Simulation summary

According to HSE12s, the Ca_Mg defect (site 3 of 3) in Mg₉In₄ in I4/m, tetragonal (1 of 27 replaced) has a density of states within about 0.4 eV of the Fermi level of 0.358 states/eV per atom.

According to GFN1-xTB (tight binding), the Ta_Nb defect (8-fold site) in Nb₅Se₂ in I4/mmm, tetragonal (1 of 25 replaced) (remark: doubtful: it relaxed to a cell whose proportions differ from the given one's by over 8%) has a density of states within about 0.4 eV of the Fermi level of 1.673 states/eV per atom.

At the PBEsol level, the Bi₃Te₂Se₂ (110) surface in C2/m, monoclinic (d_slab = 4.2 Å) shows a work function of 4.6 eV.

According to r2SCAN, Sn substituting for As (8-fold site) in YbCuAs2 in P4/nmm (1 in 16) (remark: doubtful) has a density of states within about 0.4 eV of the Fermi level of 2.203 states/eV per atom.

At the r2SCAN level, the In_Ag⁰ defect in Au₃Ag₂In in P6̄m2, hexagonal (24-atom simulation cell, with respect to the elemental phases) (remark: doubtful) shows a defect formation energy of -0.1 eV.

According to HSE06, the CaZnAs (010) surface in C2/m, monoclinic (d_slab = 6.3 Å) has a theoretical smallest direct gap of 0.925 eV.

At the HSE06 level, the V_Ta⁰ defect in HfTa₂Si₂ in P4/mbm, tetragonal (30-atom simulation cell, with respect to the elemental phases) (remark: doubtful: it includes the strain energy of another functional's geometry) shows a defect formation energy of 3.2 eV.

According to HISS, the Cu_Mg defect (site 1 of 3) in Mg₃Ga₂SnO₈ in Cm, monoclinic (1 of 6 replaced) has a theoretical widest gap near the Fermi level of 4.259 eV, a theoretical gap between filled and empty levels of 4.259 eV, a net spin moment of the cell of 1 μB and a largest spin moment on one atom of 0.823 μB.

At the PBEsol level, the Sb_Te defect (site 1 of 2) in a sheet of Te₂As₂S (1 of 12 replaced) shows a lattice constant a of 5.672 Å, a lattice constant b of 6.768 Å, a height between the outermost atoms of 5.853 Å, a mean distance from the doped site to its 2 nearest neighbours of 2.744 Å and a change in area per atom of -1.545 %.

At the HSE06 level, the Pb_Pd defect in TiPd₂ in I4/mmm, tetragonal (1 of 18 replaced) (remark: doubtful: it includes the strain energy of another functional's geometry) shows a substitution energy of 0.5 eV.

According to optB88-vdW, FrAu₃Se₂ in P3̄m1, trigonal has a theoretical widest gap near the Fermi level of 2.069 eV and a theoretical gap between filled and empty levels of 2.069 eV.

According to PBEsol, the Ag_Pd defect (12-fold site) in La₃Pd₅Si in C2/m, monoclinic (1 of 20 replaced) has a density of states within about 0.4 eV of the Fermi level of 0.524 states/eV per atom.

According to DD-RSH-CAM+SOC, the Te_S defect (3-fold site) in LaCuS₂ in P2₁/c, monoclinic (1 of 16 replaced) has a theoretical widest gap near the Fermi level of 2.163 eV and a theoretical gap between filled and empty levels of 2.163 eV.

According to mBEEF, SnBi₁₁Se₉O₁₂ in Amm2, orthorhombic has a theoretical widest gap near the Fermi level of 1.014 eV and a theoretical gap between filled and empty levels of 0.000 eV.

According to G0W0+BSE, Na₃LiC₂O₆ in P6̄m2, hexagonal has a binding energy of the lowest direct exciton of 1.759 eV and a refractive index at 589 nm with excitons of 1.521.

According to PBEsol, Ni₃AgAl₄ in P4/mmm, tetragonal has a bulk modulus of 150 GPa.

According to r2SCAN, WSiGe in P3₂12, trigonal has a bulk modulus of 211 GPa.

At the PBEsol level, Nb₄VIr₅ in P4/mmm, tetragonal shows a density of states within about 0.2 eV of the Fermi level of 0.899 states/eV per atom, a shear modulus (Hill average) of 120.3 GPa, a Young's modulus (Hill average) of 316.3 GPa, an elastic constant C11 of 467.1 GPa, an elastic constant C12 of 150.3 GPa and an elastic constant C13 of 219.4 GPa.

According to WC, SnGe6Si9 in Pm has a theoretical gap between filled and empty levels of 0.000 eV.

At the vdW-DF-cx level, the Te_Se defect (3-fold site) in LaZr₄Se₈ in R3̄m, rhombohedral (1 of 16 replaced) (remark: doubtful: it includes the strain energy of another functional's geometry) shows a substitution energy of 0.8 eV.

At the PBEsol level, the (100) surface of TaWMo in Fmm2 (7.9 Å film) shows a density of states within about 0.2 eV of the Fermi level of 0.990 states/eV per atom.

According to PBEsol+DMFT, NbMoAl₆ in C2/m, monoclinic has a largest lasting moment of a d shell in the paramagnet of 0.397 μB and a largest instantaneous moment of a d shell of 1.750 μB.

According to r2SCAN+rVV10, the V_O⁰ defect in CoGaB₂O₆ in R3̄, rhombohedral (periodic cell with 40 atoms) has a net spin moment of the cell of 14 μB and a largest spin moment on one atom of 2.958 μB.

According to AM05, a (010)-oriented slab of Rh₃CuZn₂ (approximately 13 Å thick, {110} in cubic notation, with gold replacing the outermost copper) has a theoretical band gap of 0.0 eV.